Simulation summary

| Compound | System | Method | Remark | Initial-state O 1s binding-energy shift (relative to its element's mean in the defect-free film) [eV] | Initial-state O 1s binding-energy shift (relative to the same atom without the defect) [eV] |
|---|---|---|---|---|---|
| a-InGaZnO$_{4}$ obtained at a quenching rate of 270 K ps⁻¹ | O atom (bonded to 2 In, 1 Ga and 1 Zn; 3.20 Å from the defect) at interstitial H (charge -1; as a hydroxyl; nearest metals Zn at 2.5 Å, In at 2.7 Å, Ga at 2.9 Å, In at 3.0 Å and In at 3.0 Å) | r2SCAN | not checked against measurements; a learned potential made the glass; it may ionize in a larger cell; metals trap two of the electrons, and in HSE06 such forms are almost never as stable as charge +1; without the cell's charged background, about 0.2 eV higher per unit of positive charge; with the core hole its sign may differ | 0.59 | -0.02 |